Simulation summary

We ran DFT-PBE on HfTa3N6 (C2/m) and found that its energy of formation is -1.03 eV per atom.
When cubic Rb₄AgAu₃ (Im-3m) is calculated with r2SCAN+rVV10, the energy of formation is -0.13 eV per atom.
When PdInPb (F-43m) is calculated with DFT-r2SCAN, the energy of formation is -0.34 eV per atom.
When monoclinic KAsSe₂ (C2/c) is calculated with r2SCAN+rVV10, the energy of formation is -0.68 eV per atom.
When Li2TiN2 (P-3m1) is calculated with DFT-r2SCAN, the energy of formation is -1.21 eV per atom.
When Cs3H(SH)2 (C2) is calculated with r2SCAN+rVV10, the energy of formation is -0.78 eV per atom.
We ran DFT-r2SCAN on trigonal AlSiSbTe (P3m1) and found that its energy of formation is -0.19 eV per atom.
When tetragonal Ti₄Mo₂TcCu (P4/mmm) is calculated with DFT-PBE, the energy of formation is -0.20 eV per atom.
We ran r2SCAN+rVV10 on NaBa2O (R-3m) and found that its energy of formation is -1.32 eV per atom.
When wadeite-type K₂TiSi₃O₉ is calculated with DFT-r2SCAN, the energy of formation is -2.97 eV per atom. Experimentally, it has a formation enthalpy of -4395.1 kJ/mol (wadeite, 298 K, drop-solution calorimetry).
We ran DFT-r2SCAN on Sm2SiO4Te (Pbcm) and found that its energy of formation is -3.18 eV per atom.
We ran r2SCAN+rVV10 on wurtzite-derived Mg₂PN₃ and found that its energy of formation is -1.18 eV per atom.